Computed values

Sc8SnSiGe2S4 (No. 12)
functional: r²SCAN
volume per atom: 20 Å^3/atom

MgAg2Ga5 (No. 55), Zn_{Ga} (site 2 of 3), 1-in-20 replacement
functional: GGA-PBEsol
substitution energy E_sub: 0.0 eV

Ba4InO (001) (No. 88), d_slab = 13.5 Å
functional: GGA-PBEsol
electronic density of states near the Fermi level (within about 0.2 eV): 1.164 states/eV per atom

In2GaP2As (No. 8)
functional: PET-OMAD-S+D3(BJ) (machine-learned potential)
volume per atom: 24 Å^3/atom

CoPdNi2 (No. 187)
functional: SevenNet-0 (machine-learned potential)
second-order elastic constant C44: 48.40 GPa
isotropic Poisson ratio (VRH): 0.358
longitudinal sound velocity v_l (polycrystalline): 5.356 km/s
isotropic aggregate V_S: 2.518 km/s
Debye temperature from elastic wave velocities: 366.8 K

ordered Hf0.75Ti0.25N (No. 65), Vac_{N}[0] (next to 5 Hf and 1 Ti), 32-atom host supercell, chemical potentials taken from the elemental phases
functional: GGA-PBEsol
remark: doubtful
defect formation energy: 3.5 eV

Co5Ni3Si4 (No. 6), Ge_{Si} (site 4 of 4), 1-in-8 replacement
functional: r²SCAN
a-axis lattice constant: 4.887 Å
lattice parameter b: 3.680 Å
cell length c: 7.018 Å
mean distance between the dopant and its 10 nearest neighbours: 2.426 Å
relative variation of the volume per atom: 1.098 %

TaNbCo (110) (No. 69), d_slab = 8.5 Å
functional: SOGGA
remark: doubtful: it includes the strain energy of another functional's geometry
surface energy: 3.1 J m⁻²